reaction SiH₂I₂* → SiHI₂* + H* on Ru/Si-terminated CsCl-type RuSi(110) precovered with 12.3 O per nm², A = 0.97 nm²
functional: rev-vdW-DF2
remark: this method missed its lab check on clean surfaces' barriers; the surface itself rearranges; the layer rearranges into a lower form than its reference; it may split as it lands; the layer has a lower arrangement that the search missed; counts from the reactant's rearranged layer; the search may have missed a lower arrangement of the layer; may include a further rebuilding of the surface
ETS − EIS, with the adsorbed reactant as initial state: 0.94 eV